## BaPd2P2 (space group I4/mmm)
PBEsol results
E_form: -0.81 eV atom⁻¹

## RbCd₂BO₃BrCl (space group R3)
r2SCAN results
E_form: -1.84 eV atom⁻¹

## In₃BN₄ (space group P-43m)
HSE06 results
E_form: 0.09 eV atom⁻¹

## BaSrSTe (space group R3m)
PBEsol results
E_form: -1.94 eV atom⁻¹

## Ca₂LuS₃ (space group P-3m1)
PBEsol results
E_form: -2.14 eV atom⁻¹

## ZrV₂N₃ (space group P4/mmm)
PBEsol results
E_form: -1.29 eV atom⁻¹

## Ni₅Li (space group P4/mmm)
rev-vdW-DF2 results
E_form: 0.02 eV atom⁻¹

## Co₄Ni₂AlIn₅ (space group I4/mmm)
PBEsol results
E_form: -0.05 eV atom⁻¹

## Li₂CdSnTe₄ (space group I-42m)
PET-OMat-S (machine-learned potential) results
E_form: -0.58 eV atom⁻¹

## Na₄PdPtH₄ (space group Cmmm)
LDA results
remark: doubtful: it includes the strain energy of another functional's geometry
E_form: -0.34 eV atom⁻¹

## Ba₃PdO₄ (space group I4/mmm)
GAM results
E_form: -1.72 eV atom⁻¹

## NbRh (space group P4/mmm)
RPA@r²SCAN results
E_form: -0.44 eV atom⁻¹

## MgZrIrNi (space group F-43m)
HSE06 results
E_form: -0.62 eV atom⁻¹

## ScRhCuAl (space group F-43m)
optB88-vdW results
E_form: -0.69 eV atom⁻¹

## Zn2CdHg3O6 (space group P1)
r2SCAN results
E_form: -0.84 eV atom⁻¹

## RuCu₃Ni₂ (space group P3m1)
rMS-RPBEl results
E_form: 0.16 eV atom⁻¹

## Co₄Ir₂Ni₃ (space group C2/m)
PET-OMat-S (machine-learned potential) results
E_form: 0.03 eV atom⁻¹

## Tl2H2TeSe (space group P-1)
SevenNet-l3i5+D3(BJ) (machine-learned potential) results
E_form: -0.04 eV atom⁻¹

## AISe (space group Pmn2₁)
LDA results
remark: doubtful: it includes the strain energy of another functional's geometry
E_form: -0.27 eV atom⁻¹
measured: AgInSe2 (I-42d): formation enthalpy = -241.8 kJ/mol

## Zr₂Ir₃Ga₂ (space group R-3m)
optB88-vdW results
remark: doubtful: it includes the strain energy of another functional's geometry
E_form: -0.71 eV atom⁻¹

## HfRuAl₂ (space group F-43m)
SCAN+rVV10 results
E_form: -0.61 eV atom⁻¹

## Co2SnGe2 (space group P-3m1)
TM results
remark: doubtful: the cell isn't fully relaxed
E_form: -0.14 eV atom⁻¹

## cesium hexafluorotitanate(IV) (space group Fm-3m)
PET-MAD-S 1.6 (machine-learned potential) results
E_form: -3.58 eV atom⁻¹

## PdPtH₆ (space group R-3)
RPA@PBEsol results
remark: doubtful: it includes the strain energy of another functional's geometry
E_form: 0.24 eV atom⁻¹

## SiGeS₂Se₂ (space group Imma)
SCAN results
remark: doubtful: it includes the strain energy of another functional's geometry
E_form: -0.46 eV atom⁻¹

## K₃SeO₄H (space group P-43m)
r2SCAN results
E_form: -1.26 eV atom⁻¹

## ErMnCo₄ (space group F-43m)
r2SCAN results
E_form: -0.19 eV atom⁻¹

## SrCaAuSb (space group F-43m)
PET-OMAD-S (machine-learned potential) results
E_form: -0.90 eV atom⁻¹

## MgTiRhAl (space group F-43m)
LDA results
E_form: -0.58 eV atom⁻¹

## Hf4GaPb (space group I422)
r²SCAN+SOC results
E_form: -0.27 eV atom⁻¹

## LaSc₂Ga₂ (space group I4/mmm)
r2SCAN results
E_form: -0.59 eV atom⁻¹

## TiNb₂V (space group F-43m)
OFR2 results
E_form: 0.09 eV atom⁻¹